DFT results

r2SCAN run on Ti4TaW3C4 [Cm], +2% biaxial strain in the (001) plane finished: electronic density of states near the Fermi level (within about 0.4 eV) = 0.611 states/eV per atom, energy relative to the unstrained structure = 9.925 meV per atom, mean in-plane normal stress in the tension-positive convention = 6.324 GPa
PBE run on RuCuCo [P3m1] finished: electronic density of states near the Fermi level (within about 0.4 eV) = 1.135 states/eV per atom, largest local spin magnetic moment μ_spin = 1.342 μ_B